{"formula": "CaI2·6H2O", "sg": "P321", "xc": "r2SCAN+rVV10", "mean atomic volume [Å³ per atom]": 11.8}